With BLYP, we obtain for intermetallic Ti2NbSn (Cmcm, no. 63) a density of states within about 0.2 eV of the Fermi level of 0.957 states/eV per atom.
Calculations on intermetallic TaNiPt (C2/m, no. 12) (at 6 GPa) with CHGNet 0.3.0 (machine-learned potential) yield a volume of 14.4 Å³ per atom.
Calculations on Mg3Y3AgCuZn (P-6, no. 174) with SCAN yield a theoretical band gap of 0.00 eV.
Calculations on ordered Mo0.5W0.5C (P-6m2, no. 187) with PBEsol yield a density of states within about 0.2 eV of the Fermi level of 0.186 states/eV per atom, a mean Fermi velocity of 5.229 10⁵ m/s, a shear modulus (Hill average) of 277.6 GPa, a Young's modulus (Hill average) of 673.4 GPa, an elastic constant C11 of 696.0 GPa and an elastic constant C12 of 231.9 GPa.
Calculations on CdClI (P21/m) (+1.2% uniaxial strain along [001]) with HSE06+D3 yield a theoretical band gap of 3.40 eV.
Calculations on Co4Ta2Si3Ge (Amm2) with r2SCAN yield a volume of 12.7 Å³ per atom.
Calculations on Sc2TiP3 (scandium titanium phosphide) (P-3m1, no. 164) with PBEsol yield a formation energy of -1.42 eV per atom.
Calculations on ordered MgHfSb0.5As0.5 (Cmcm, no. 63) (-0.5% biaxial strain in the (001) plane) with PBEsol yield a density of states within about 0.4 eV of the Fermi level of 0.421 states/eV per atom, an energy relative to the unstrained cell of 0.702 meV/atom and a mean in-plane stress, positive in tension of -1.047 GPa.